crystal	space group	system	method	remark	formation energy [eV]
InAl₈ intermetallic	I4/mmm	neutral In-on-Al antisite (next to 10 Al and 2 In), 27-atom cell, Al-rich	r2SCAN	-	-0.08
AuAg8In3	P3m1	neutral Au-on-Ag antisite (site 7 of 8), 48-atom cell, from the pure elements	r²SCAN+D3(BJ)	-	-0.21
Pt₅PdTe₁₂ (platinum palladium telluride)	C2/m	neutral missing Te atom (site 3 of 4), 36-atom cell, from the pure elements	r²SCAN+D3(BJ)	-	1.93
ZrAuAl₂ intermetallic	P4/mmm	neutral missing Al atom, 32-atom cell, from the pure elements	PET-OMAD-S (machine-learned potential)	-	2.02
Mg5ZnIn2	C2/m	neutral In-on-Mg antisite (next to 4 In, 6 Mg and 2 Zn), 32-atom cell, from the pure elements	LDA	doubtful: it includes the strain energy of another functional's geometry	-0.04
La₂Pd₄GeAs₃	P4̄m2	neutral missing Pd atom (site 3 of 3), 30-atom cell, from the pure elements	HSE06	doubtful: it includes the strain energy of another functional's geometry	1.85
InAl₂N₂P	Cm	neutral missing P atom (next to 4 Al), 36-atom cell, from the pure elements	PET-OMat-S (machine-learned potential)	-	2.65
ordered In₀.₄Ga₀.₆P₀.₈As₀.₂	Cm	neutral missing In atom (next to 3 As and 1 P), 30-atom cell, from the pure elements	PBEsol+D3(BJ)	doubtful: it includes the strain energy of another functional's geometry	2.59
SnZnO₂ (tin zinc oxide)	P1̄	neutral native Sn interstitial, 32-atom cell, from the pure elements	r²SCAN+rVV10	-	1.90
LaRhGa₅ intermetallic	P4/mmm	neutral native La interstitial, 28-atom cell, from the pure elements	r²SCAN+SOC	doubtful: it includes the strain energy of another functional's geometry	-1.79
LaScNi₁₀ intermetallic	Pmmm	neutral missing Ni atom (site 5 of 5), 24-atom cell, from the pure elements	WC	doubtful: it includes the strain energy of another functional's geometry	2.07
Ti5TaIr2	P-4m2	neutral Ti vacancy (site 2 of 2), 32-atom cell, from the pure elements	PET-OMAD-S (machine-learned potential)	-	2.49
ordered ScTe₀.₅S₀.₅	P6₃/mmc	neutral missing Sc atom, 32-atom cell, from the pure elements	MACE-MPA-0 (machine-learned potential)	-	1.30
BaGa	R-3m	neutral O interstitial, 28-atom cell, Ba-rich	PBEsol	-	-3.89
Hg2SiTe4	I-42m	neutral Hg vacancy, 35-atom cell, from the pure elements	AM05	doubtful: it includes the strain energy of another functional's geometry	1.66
Al2MnWO8	Cmmm	neutral O vacancy (next to 1 Al, 1 Mn and 1 W), 48-atom cell, from the pure elements	HSE06	doubtful: it includes the strain energy of another functional's geometry	2.33